When the reaction SiH2F* → SiH2* + F* on Mo/Si-terminated tetragonal MoSi2(110) is calculated with rev-vdW-DF2, the transition-state F–Si bond length for the bond being broken is 2.94 Å, the transition-state imaginary-mode wavenumber with immobile slab atoms, sign dropped is 82 cm⁻¹, the transition-state net Bader charge of the adsorbate is -0.81 e and the zero-point energy correction to the forward activation energy is -0.05 eV.
We ran rev-vdW-DF2 on the reaction SiCl2F* → SiCl2* + F* on Si-terminated C54-TiSi2(111) and found that its transition-state F–Si bond length for the bond being broken is 2.16 Å, its transition-state imaginary-mode wavenumber with immobile slab atoms, sign dropped is 131 cm⁻¹, its transition-state net Bader charge of the adsorbate is -0.89 e and its zero-point energy correction to the forward activation energy is -0.03 eV.